According to PET-OMat-S (machine-learned potential), Ta3IrGa5 [P-62m, #189] has a lowest optical phonon at the zone centre (negative if imaginary) of 81.73 cm⁻¹.